{"compound": "Na₂BiNbO₆", "space_group": "R3", "method": "PBEsol", "E_f [eV atom⁻¹]": -1.88}
{"compound": "fcc Fe", "space_group": "Fm-3m", "method": "r2SCAN", "remark": "not the ground state", "net magnetic moment μ [μ_B/atom]": 2.81, "experimental value": "Fe (fcc, Fm-3m): saturation moment per atom 2.5 μB (film, metastable fcc, epitaxial, high-spin, lattice constant 3.65 A)"}
{"compound": "monoclinic HfO2", "space_group": "P21/c", "system": "-4.5% biaxial strain in the (010) plane", "method": "PET-MAD-S 1.6 (machine-learned potential)", "strain energy [meV per atom]": 39.60, "half-trace of the in-plane stress tensor (compression negative) [GPa]": -12.98}
{"compound": "ordered Hf₀.₅Zr₀.₅S₂", "space_group": "P3̄m1", "system": "+4.5% (0001) biaxial strain, out-of-plane dimension fixed", "method": "r2SCAN+rVV10", "strain energy [meV per atom]": 45.65, "half-trace of the in-plane stress tensor (compression negative) [GPa]": 6.700}
{"compound": "AlCl3", "space_group": "C2/m", "system": "-1% biaxial strain in the (001) plane", "method": "revPBE+D3(BJ)", "calculated bandgap energy [eV]": 5.10}
{"compound": "ZnSO₄ (zinc sulfate)", "space_group": "I4̄", "method": "PBEsol", "CBM effective mass [m_0]": 0.59}
{"compound": "SrNb₂O₆ (strontium metaniobate)", "space_group": "P4/mmm", "system": "+0.75% equibiaxial strain in (001)", "method": "PET-OMat-S (machine-learned potential)", "strain energy [meV per atom]": 1.890, "half-trace of the in-plane stress tensor (compression negative) [GPa]": 2.743}
{"compound": "ZrWSi", "space_group": "P6̄2m", "system": "3 GPa", "method": "PBEsol", "near-Fermi-level density of states (DOS, window half-width ≈ 0.2 eV) [states/eV per atom]": 0.930}
{"compound": "Cr₃MnTe₄", "space_group": "P2/m", "method": "PBEsol", "remark": "doubtful", "cell length a [angstrom]": 5.929}
{"compound": "ordered Sn₀.₅Si₀.₅O₂", "space_group": "Pnc2", "method": "GW (G0W0@PBE)", "calculated bandgap energy [eV]": 4.34}
{"compound": "W3MoS4Se4", "space_group": "P3m1", "system": "-3% biaxial strain in the (0001) plane, other dimensions held", "method": "PBE+D3(BJ)", "CBM effective mass [m_0]": 0.43}
{"compound": "V2SSeTe2", "space_group": "Cm", "method": "rVV10", "mass per unit volume [g cm⁻³]": 5.674, "mean nearest-neighbour (NN) spacing [angstrom]": 2.517, "cell length a [angstrom]": 26.44, "lattice parameter b [angstrom]": 3.473, "c-axis lattice parameter [angstrom]": 6.003, "conventional unit cell angle β [degrees]": 96.19}
{"compound": "C14 TiZn₂", "method": "SCAN", "remark": "doubtful", "near-Fermi-level density of states (DOS, window half-width ≈ 0.4 eV) [states/eV per atom]": 1.036}
{"compound": "HfZrC2", "space_group": "R-3m", "system": "+1.6% biaxial strain in the (11-20) plane", "method": "PET-OMAD-S (machine-learned potential)", "V/N [A^3/atom]": 12.8}
{"compound": "cubic tungsten trioxide", "method": "HSE06@PBE", "calculated direct band gap [eV]": 3.157, "experimental value": "WO3 (P21/c): smallest direct gap 3.5 eV (direct optical gap, photoelectrochemical)"}
{"compound": "Li2TaNbO6", "space_group": "Amm2", "system": "+3% biaxial strain in the (100) plane", "method": "PBE", "d_max from Li to its first coordination shell [angstrom]": 2.152, "strain perpendicular to the (100) plane [%]": -1.377}